Simulation summary

formula; space group; system; functional; remark; result
baddeleyite (zirconium dioxide); -; Cl–Sc complex (Cl(O)–Sc(Zr)), charge -1, spin 1/2, on the O site with 3 Zr at a mean 2.09 Å, about C1 symmetry, nucleus: Zr with 7 O at 2.07 to 2.28 Å, 3.14 Å from the atom with the most spin; r2SCAN on HSE06 geometries; not checked against measurements; ⁹¹Zr nuclear quadrupole coupling constant (NQCC) -9.22 MHz
HfZrO4; Pc; Ga on Hf's site next to a vacancy of O, polar orthorhombic phase, Hf and Zr in alternate (001) planes, charge +2, spin 1/2, on the O site with 2 Hf and 1 Zr at a mean 2.11 Å, about C1 symmetry, nucleus: Zr with 7 O at 2.02 to 2.32 Å, 2.32 Å from the atom with the most spin; DD-PBE0 on HSE06 geometries; -; "⁹¹Zr nuclear quadrupole coupling constant (NQCC) -38.6 MHz; integrated spin magnetization in the atom's Voronoi volume -0.011 electrons"
ZrSiO4; I41/amd; Y on Zr's site next to a vacancy of O, charge 0, spin 1/2, about Cs symmetry, nucleus: Zr with 7 O at 2.08 to 2.25 Å, 3.14 Å from the atom with the most spin; r2SCAN on HSE06 geometries; this charge is never the stable one; "⁹¹Zr nuclear quadrupole coupling constant (NQCC) -46.5 MHz; integrated spin magnetization in the atom's Voronoi volume 0.047 electrons"